Q: What does r2SCAN+rVV10 give for S-covered W(110) at a coverage of 4.7 S atoms/nm², starting from the clean surface (0.85 nm² surface cell) (remark: from a provisional projection)?
A: The mean ICOHP per S-W bond, added S with 3 W neighbors is -3.42 eV and the ICOBI bond index of the S–W bonds, averaged over added S with W coordination number 3 is 0.55.